Calculated properties

Crystal	Space group	System	Functional	Result
cubic Ru2MnAl intermetallic	Fm-3m	(111) face, terminated by a half layer of Mn over Ru	r2SCAN	Δz of surface Mn (positive away from the slab center) -0.05 Å
triclinic SrBi6O20P4(001) surface	P-1	terminated by Bi over O	r2SCAN	Δz of surface Bi (positive away from the slab center) -0.31 Å
PdPb2	I4/mcm	(211) surface, ending in Pd over Pb	r2SCAN	Δz of surface Pd (positive away from the slab center) -0.55 Å
CaIn2As2	R-3m	(10-11) surface, ending in half a plane of Ca over As	r2SCAN+rVV10	Δz of surface Ca (positive away from the slab center) -0.23 Å
Ba2WO5	Pnma	(100) surface, ending in BaO2 (out of BaWO2) over O, W (out of BaWO2) and BaO	r2SCAN	Δz of surface O (positive away from the slab center) -0.10 Å; Δz of surface Ba (positive away from the slab center) -0.14 Å
monoclinic gold ruthenium telluride (AuRuTe4)	P2/m	(100) face, terminated by Te over Te and AuRu	r2SCAN+rVV10	Δz of surface Te (positive away from the slab center) 0.14 Å
monoclinic vanadium telluride (V2Te3)	C2/m	(20-1) face, terminated by Te over Te and Te	r2SCAN+rVV10	Δz of surface Te (positive away from the slab center) 0.01 Å
Er2Mg2Ru	I4/mmm	(001) surface, ending in Mg over Er	r2SCAN	Δz of surface Mg (positive away from the slab center) -0.04 Å
Ba2HfS4	I4/mmm	(001) surface, ending in S over Ba	r2SCAN+rVV10	Δz of surface S (positive away from the slab center) 0.02 Å
orthorhombic SrIrIn6 intermetallic	Pmma	(001) face, terminated by a half layer of In over In	r2SCAN	Δz of surface In (positive away from the slab center) 0.07 Å
monoclinic C2H10F10N2Np2(10-1) surface	C2/c	terminated by F (out of H2F) over F, 2 H (out of H2F) and F	r2SCAN+rVV10	Δz of surface F (positive away from the slab center) -0.40 Å
distorted infinite-layer FeCaO2(001) surface	-	terminated by Ca over 2 O	r2SCAN+U	Δz of surface Ca (positive away from the slab center) -0.29 Å
cubic SrRh2 intermetallic	Fd-3m	(100) face, terminated by a half layer of Sr over 2 Rh	r2SCAN	Δz of surface Sr (positive away from the slab center) 0.01 Å
LaZnSbS	R-3m	(10-14) surface, ending in ZnS over LaSb	r2SCAN+rVV10	Δz of surface Zn (positive away from the slab center) -0.87 Å; Δz of surface S (positive away from the slab center) 0.27 Å
monoclinic Sc4PSe2S(001) surface	P2/m	terminated by a half layer of Se over 2 Sc	r2SCAN	Δz of surface Se (positive away from the slab center) -0.04 Å
BaMg2Se3	Immm	(011) surface, ending in half a plane of Ba over Se	r2SCAN+rVV10	Δz of surface Ba (positive away from the slab center) -0.53 Å